A surface O atom (bonded to Si, and to Hf of the adsorbate; 0.4 Å below the adsorbate-free surface's top heavy atom) beside the adsorbed product of the step Hf-O-H* + Hf(NMe2)4 → Hf-O-Hf(NMe2)3* + HNMe2 (earlier: HfCl4 binds at O-H and loses Cl as HCl, then H2O replaces the grafted group's Cl with OH, releasing HCl (three times)) on α-cristobalite SiO₂(101) with 4.9 Q³ silanols/nm² (surface concentration Γ = 0.61 nm⁻²) was studied in r2SCAN ΔSCF on r2SCAN+rVV10 geometries (remark: its lab check passed, but had no case like this; the product may have lower forms), where its core-level O 1s binding energy (from the vacuum level of the adsorbate-free surface, calibrated to one measured line) equals 537.00 eV, its core-level O 1s binding-energy shift (relative to the substrate's own line) equals -0.97 eV, its initial-state part of the O 1s shift (relative to the substrate's own line) equals -0.34 eV and its final-state (screening) part of the O 1s shift (relative to the substrate's own line) equals -0.63 eV.

An O atom (bonded to C, and to Hf of the surface) of intact adsorbed acetylacetone (enol) on fluorinated m-HfO₂(1̄11) slab with 18.3 F atoms per nm² of surface (surface concentration Γ = 0.76 nm⁻²) was studied in PBEsol ΔSCF on r2SCAN+rVV10 geometries (remark: its lab check passed, but had no case like this; the surface is metastable, as it has a lower form; a bond of the surface opens), where its core-level O 1s binding energy (from the vacuum level of the adsorbate-free surface, calibrated to one measured line) equals 539.60 eV and its core-level O 1s binding-energy shift (relative to the substrate's own line) equals 1.77 eV.